Computed values

When the Ag_Mg defect (site 1 of 2) in MgHgS₂ (space group #1) (1 of 8 replaced) is calculated with r2SCAN meta-GGA, the lattice constant a is 4.118 Å, the lattice constant b is 7.039 Å, the lattice constant c is 7.111 Å, the mean distance from the doped site to its 4 nearest neighbours is 2.513 Å and the change in volume per atom is 0.174 %.
When the Nb_Ni defect in hcp nickel (space group #194) (1 of 36 replaced) is calculated with r2SCAN meta-GGA, the lattice constant a is 2.461 Å, the lattice constant c is 4.085 Å, the mean distance from the doped site to its 12 nearest neighbours is 2.515 Å and the change in volume per atom is 1.759 %.